Calculated properties

When ZrCl4 adsorbed at the bare (100) facet of TaC (molecular adsorption, coverage 0.78 nm⁻²) is calculated with rev-vdW-DF2, the shortest bond from adsorbate Zr to surface C is 2.12 Å.